First-principles data

We ran r²SCAN with a full core hole on an O atom (of a hydroxyl; neighbours Zn at 2.05 Å (which has 4 O), Zn at 2.06 Å (4 O), Zn at 2.08 Å (5 O); H at 0.985 Å; 0.98 Å from the defect) at interstitial H (charge +1; as a hydroxyl; nearest metals Zn at 2.5 Å, Zn at 2.5 Å, Zn at 2.6 Å, Zn at 2.6 Å and Zn at 2.6 Å) in amorphous In-Zn oxide (In:Zn = 1:3) (1 eV broadening, energy scale calibrated to ZnO's measured peak) (remark: such values missed their lab check; a learned potential made the glass; includes a lasting rearrangement of the glass) and found that its E_onset (O K-edge, σ = 0.25 Mb) is 533.83 eV, its center of mass of the O K-edge XAS spectrum between 528 and 548 eV is 539.56 eV, its energy of the 1st of 2 peaks in the oxygen K-edge X-ray absorption spectrum is 538.2 eV and its energy position of oxygen K-edge XANES peak 2 of 2 is 544.2 eV.
When an O atom (neighbours Ga at 1.83 Å (which has 4 O), In at 2.11 Å (5 O), In at 2.19 Å (6 O)) in amorphous In-Ga oxide (In:Ga = 3:1) (defect-free, quenched sample 1, 1 eV broadening, energy scale calibrated to ZnO's measured peak) is calculated with r²SCAN with a full core hole (remark: such values missed their lab check; a learned potential made the glass), the E_onset (O K-edge, σ = 0.25 Mb) is 532.05 eV, the center of mass of the O K-edge XAS spectrum between 528 and 548 eV is 538.32 eV, the energy of the 1st of 2 peaks in the oxygen K-edge X-ray absorption spectrum is 533.6 eV and the energy position of oxygen K-edge XANES peak 2 of 2 is 538.9 eV.
We ran LAK with a full core hole on r²SCAN geometries on an O atom (neighbours Ga at 1.91 Å (which has 4 O), Zn at 1.93 Å (4 O), Zn at 2.13 Å (4 O), In at 2.18 Å (3 O); 2.52 Å from the defect) at an O vacancy (charge 0; the missing O was bonded to 3 In and 1 Zn; nearest metals In at 1.3 Å, In at 2.1 Å, Zn at 2.2 Å, In at 2.9 Å and Ga at 3.0 Å) in amorphous-phase InGaZnO₄ (convolved with a 1 eV broadening function, energies calibrated on the observed peak of ZnO) (remark: such values missed their lab check; a learned potential made the glass) and found that its E_onset (O K-edge, σ = 0.25 Mb) is 531.80 eV, its center of mass of the O K-edge XAS spectrum between 528 and 548 eV is 538.41 eV, its energy of the 1st of 2 peaks in the oxygen K-edge X-ray absorption spectrum is 535.7 eV and its energy position of oxygen K-edge XANES peak 2 of 2 is 537.4 eV.
We ran LAK with a full core hole on r²SCAN geometries on an O atom (neighbours In at 2.10 Å (which has 5 O), In at 2.10 Å (5 O), In at 2.19 Å (6 O)) in a-InGaZnO (In:Ga:Zn = 10:1:1) (melt-quench model no. 2, without defects, 1 eV smearing, energy calibration from the experimental ZnO peak position) (remark: such values missed their lab check; a learned potential made the glass) and found that its E_onset (O K-edge, σ = 0.25 Mb) is 531.12 eV, its center of mass of the O K-edge XAS spectrum between 528 and 548 eV is 537.98 eV, its energy of the 1st of 4 peaks in the oxygen K-edge X-ray absorption spectrum is 533.1 eV, its energy position of oxygen K-edge XANES peak 2 of 4 is 535.8 eV, its oxygen K-edge NEXAFS peak position (3rd peak out of 4) is 537.9 eV and its O K-edge XAS peak position (4th of 4 peaks) is 544.7 eV.
We ran r²SCAN with a full core hole on an O atom (of a hydroxyl; neighbours Ga at 2.00 Å (which has 6 O), Ga at 2.00 Å (5 O), Ga at 2.32 Å (5 O); H at 1.006 Å; 1.01 Å from the defect) at interstitial H (charge +1; as a hydroxyl; nearest metals Ga at 2.4 Å, Ga at 2.5 Å, Ga at 2.6 Å, Ga at 2.6 Å and Ga at 2.7 Å) in amorphous Ga2O3 (1 eV broadening, energy scale calibrated to ZnO's measured peak) (remark: such values missed their lab check; a learned potential made the glass) and found that its E_onset (O K-edge, σ = 0.25 Mb) is 533.90 eV, its center of mass of the O K-edge XAS spectrum between 528 and 548 eV is 539.82 eV, its energy of the 1st of 2 peaks in the oxygen K-edge X-ray absorption spectrum is 535.2 eV and its energy position of oxygen K-edge XANES peak 2 of 2 is 538.9 eV.
When an O atom (neighbours Zn at 1.95 Å (which has 4 O), In at 2.03 Å (5 O), In at 2.09 Å (5 O)) in a-InGaZnO (In:Ga:Zn = 3:1:2) (defect-free melt-quenched model 4, after rearrangement to a lower-energy configuration, 1 eV broadening, energies calibrated against the measured peak of ZnO) is calculated with r²SCAN with half a core hole (remark: such values missed their lab check; a learned potential made the glass), the E_onset (O K-edge, σ = 0.25 Mb) is 531.00 eV, the center of mass of the O K-edge XAS spectrum between 528 and 548 eV is 538.51 eV, the energy of the 1st of 4 peaks in the oxygen K-edge X-ray absorption spectrum is 533.0 eV, the energy position of oxygen K-edge XANES peak 2 of 4 is 536.2 eV, the oxygen K-edge NEXAFS peak position (3rd peak out of 4) is 540.2 eV and the O K-edge XAS peak position (4th of 4 peaks) is 544.4 eV.
When an O atom (neighbours Zn at 1.86 Å (which has 3 O), In at 2.19 Å (5 O), In at 2.28 Å (5 O), In at 2.47 Å (6 O); 3.86 Å from the defect) at an O vacancy (charge 0; the missing O was bonded to 3 In and 1 Ga; nearest metals In at 1.5 Å, In at 1.9 Å, Ga at 2.4 Å, In at 2.8 Å and Zn at 3.2 Å) in a-InGaZnO (In:Ga:Zn = 2:1:1) (convolved with a 1 eV broadening function, energies calibrated on the observed peak of ZnO) is calculated with LAK with a full core hole on r²SCAN geometries (remark: such values missed their lab check; a learned potential made the glass; includes a lasting rearrangement of the glass), the E_onset (O K-edge, σ = 0.25 Mb) is 531.43 eV, the center of mass of the O K-edge XAS spectrum between 528 and 548 eV is 538.13 eV, the energy of the 1st of 3 peaks in the oxygen K-edge X-ray absorption spectrum is 533.3 eV, the energy position of oxygen K-edge XANES peak 2 of 3 is 536.6 eV and the oxygen K-edge NEXAFS peak position (3rd peak out of 3) is 544.0 eV.
When an O atom (neighbours Ga at 1.85 Å (which has 4 O), Zn at 1.91 Å (4 O), Zn at 2.05 Å (5 O), Zn at 2.08 Å (5 O)) in a-InGaZnO (In:Ga:Zn = 2:1:2) (melt-quench model no. 3, without defects, 1 eV smearing, energy calibration from the experimental ZnO peak position) is calculated with LAK with a full core hole on r²SCAN geometries (remark: such values missed their lab check; a learned potential made the glass), the E_onset (O K-edge, σ = 0.25 Mb) is 532.96 eV, the center of mass of the O K-edge XAS spectrum between 528 and 548 eV is 538.61 eV, the energy of the 1st of 2 peaks in the oxygen K-edge X-ray absorption spectrum is 535.4 eV and the energy position of oxygen K-edge XANES peak 2 of 2 is 542.3 eV.
We ran r²SCAN with a full core hole on an O atom (of a hydroxyl; neighbours Zn at 1.97 Å (which has 4 O), In at 2.20 Å (6 O); H at 0.988 Å; 0.99 Å from the defect) at interstitial H (charge +1; as a hydroxyl; nearest metals Zn at 2.4 Å, In at 2.6 Å, Ga at 2.7 Å, In at 3.1 Å and In at 3.1 Å) in a-InGaZnO (In:Ga:Zn = 3:1:1) (convolved with a 1 eV broadening function, energies calibrated on the observed peak of ZnO) (remark: such values missed their lab check; a learned potential made the glass) and found that its E_onset (O K-edge, σ = 0.25 Mb) is 533.09 eV, its center of mass of the O K-edge XAS spectrum between 528 and 548 eV is 539.44 eV, its energy of the 1st of 2 peaks in the oxygen K-edge X-ray absorption spectrum is 534.7 eV and its energy position of oxygen K-edge XANES peak 2 of 2 is 538.7 eV.
When a random O atom in amorphous In-Ga-Zn oxide (In:Ga:Zn = 5:1:3) (defect-free) is calculated with r²SCAN with a full core hole (remark: such values missed their lab check; a learned potential made the glass), the 32-site average of the O K-shell photoabsorption threshold Eth (0.25 Mb crossing, 1 eV smearing, calibrated to the experimental ZnO peak position) is 531.75 eV, the minimum O K-edge absorption onset over 32 sites (cross-section threshold 0.25 Mb, 1 eV broadening, calibrated to the measured ZnO peak) is 530.94 eV, the highest O K-edge XAS onset energy among 32 sites (at a cross section of 0.25 Mb, broadened by 1 eV, aligned to the experimental ZnO peak) is 533.12 eV, the 1σ dispersion in the onset position of the oxygen K absorption edge over 32 sites is 0.46 eV, the O K-edge XANES onset at 0.25 Mb (mean of the 3 sites with 2 In and 1 Ga nearest neighbours, broadened by 1 eV, energy scale aligned to the measured ZnO peak) is 531.98 eV and the O K-edge XAS onset energy averaged over the 3 sites coordinated by 2 In, 1 Ga and 1 Zn (at a cross section of 0.25 Mb, broadened by 1 eV, aligned to the experimental ZnO peak) is 532.21 eV.
When an O atom (neighbours Ga at 1.88 Å (which has 4 O), In at 2.21 Å (6 O), In at 2.22 Å (6 O), In at 2.36 Å (6 O)) in amorphous In-Ga-O with In:Ga = 1:1 (melt-quench model no. 3, without defects, 1 eV smearing, energy calibration from the experimental ZnO peak position) is calculated with r²SCAN with half a core hole (remark: such values missed their lab check; a learned potential made the glass), the E_onset (O K-edge, σ = 0.25 Mb) is 532.44 eV, the center of mass of the O K-edge XAS spectrum between 528 and 548 eV is 538.26 eV, the energy of the 1st of 2 peaks in the oxygen K-edge X-ray absorption spectrum is 534.7 eV and the energy position of oxygen K-edge XANES peak 2 of 2 is 537.5 eV.
We ran r²SCAN with a full core hole on an O atom (neighbours Ga at 1.84 Å (which has 4 O), Ga at 1.90 Å (4 O), Zn at 2.12 Å (4 O)) in a-InGaZnO (In:Ga:Zn = 1:3:6) (melt-quench model no. 2, without defects, 1 eV smearing, energy calibration from the experimental ZnO peak position) (remark: such values missed their lab check; a learned potential made the glass) and found that its E_onset (O K-edge, σ = 0.25 Mb) is 532.54 eV, its center of mass of the O K-edge XAS spectrum between 528 and 548 eV is 538.38 eV and its X-ray energy at which the O K-edge absorption has its only peak is 534.6 eV.
When an O atom (neighbours Zn at 1.93 Å (which has 4 O), Zn at 1.95 Å (4 O), Zn at 2.02 Å (4 O), Zn at 2.07 Å (4 O)) in amorphous In-Ga-Zn oxide (In:Ga:Zn = 1:1:4) (defect-free, quenched sample 2, rearranged to a lower form, 1 eV broadening, energy scale calibrated to ZnO's measured peak) is calculated with r²SCAN with half a core hole (remark: such values missed their lab check; a learned potential made the glass), the E_onset (O K-edge, σ = 0.25 Mb) is 532.28 eV, the center of mass of the O K-edge XAS spectrum between 528 and 548 eV is 538.94 eV, the energy of the 1st of 3 peaks in the oxygen K-edge X-ray absorption spectrum is 534.3 eV, the energy position of oxygen K-edge XANES peak 2 of 3 is 536.4 eV and the oxygen K-edge NEXAFS peak position (3rd peak out of 3) is 541.7 eV.